DFT results

| Formula | Space group | System | Method | Remark | Result |
|---|---|---|---|---|---|
| In3AlPAs3 | Pmm2, #25 | at 4 GPa | PBEsol | - | minimum optical phonon frequency ω_min at the Γ point (imaginary modes negative) 36.54 cm⁻¹ |
| Ti2Rh4SiGe | Cmmm, #65 | - | LDA (VWN) | doubtful: it includes the strain energy of another functional's geometry | alloy formation enthalpy from the I4/mmm parent compounds TiRh2Si and TiRh2Ge 1.356 meV per atom |
| GaBrI2 | P-1 | at 2 GPa | LDA | - | mean atomic volume 30.9 Å³ per atom |
| indium aluminum molybdenum oxide InAlMo2O8 | P-3m1, #164 | +0.5% biaxial strain in the (0001) plane | r2SCAN | - | minimum optical phonon frequency ω_min at the Γ point (imaginary modes negative) 33.28 cm⁻¹; one-third of the trace of the high-frequency dielectric tensor 3.486; static refractive index n(0) averaged over directions 1.867; birefringence Δn (ne − no) -0.094 |
| ScNbO4 | Cmc21 | +2.4% biaxial strain in the (001) plane | AM05 | - | mean atomic volume 13.2 Å³ per atom |
| CaAl2Si2-type BaCd2As2 | P-3m1 | at 2 GPa | mBEEF | - | mean atomic volume 26.8 Å³ per atom |
| Al3P2Sb | Cm, #8 | - | r2SCAN | - | crystal density 3.152 g/cm³; average nearest-neighbor distance ⟨dNN⟩ 2.419 Å; cell length a 17.57 Å; cell parameter along the b axis 4.034 Å; cell parameter along the c axis 8.091 Å; angle β between the conventional lattice vectors a and c 103.5 degrees |
| Hf3PtS3Se5 | P3m1 | -2% biaxial strain in the (0001) plane | rVV10 | - | mean atomic volume 23.1 Å³ per atom |
| Ba2AuP | Fm-3m | - | r2SCAN | without LO-TO splitting | ω_max(Γ) 140 cm⁻¹ |
| rubidium hafnium bromide Rb2HfBr6 | Fm-3m, #225 | - | r2SCAN | without LO-TO splitting | ω_max(Γ) 207 cm⁻¹ |
| GeSi3 | P3m1, #156 | -2.4% biaxial strain in the (0001) plane | PBEsol on HSE06 bands+SOC | doubtful | electron mobility (directional average, 300 K) 873.1 cm² V⁻¹ s⁻¹; mean mobility of electrons parallel to the strained plane at T = 300 K 767.4 cm² V⁻¹ s⁻¹; electron mobility perpendicular to the strained plane at 300 K 1084 cm² V⁻¹ s⁻¹; directionally averaged hole mobility at 300 K 4683 cm² V⁻¹ s⁻¹; μp (∥ strained plane, avg., 300 K) 5933 cm² V⁻¹ s⁻¹; out-of-plane hole mobility at 300 K (normal to the strain plane) 2182 cm² V⁻¹ s⁻¹ |
| YNi3Zn2 | Cmmm | - | r2SCAN | - | D(E) averaged from about 0.2 eV below to about 0.2 eV above EF 0.645 states/eV per atom; ħω_p (directional average) 4.380 eV; product of resistivity and electron mean free path, averaged over directions 10.75 10⁻¹⁶ Ω m² |
| alpha-YC2 | - | +2% biaxial strain in the (001) plane, other dimensions held | rSCAN | - | D(E) averaged from about 0.2 eV below to about 0.2 eV above EF 0.250 states/eV per atom; average electron speed at the Fermi level 9.469 10⁵ m/s; E_strain 8.475 meV per atom; direction-averaged in-plane stress σip (positive for tension) 4.796 GPa |
| BaS2O6 | R3, #146 | - | r²SCAN+D3(BJ) | - | mean atomic volume 18.9 Å³ per atom |
| D019 Fe3Ga | - | -0.8% uniaxial strain along [0001] | HSE06 | - | total magnetic moment per atom 2.18 μB per atom |
| intermetallic TaPt5 | C2/m, #12 | +3% biaxial strain in the (001) plane | rVV10 | - | mean atomic volume 16.9 Å³ per atom |